First-principles data

Formula & Symmetry & Theory & m$_{e}$* at 3° from the ab-plane normal [m_e] & Electron effective mass along [010] [m_e] & Electron m* at 3° relative to the a axis [m_e] \\
\hline
grumiplucite (Bi$_{2}$HgS$_{4}$) & C2/m & r2SCAN+rVV10 & 0.23 & 0.26 & 0.53 \\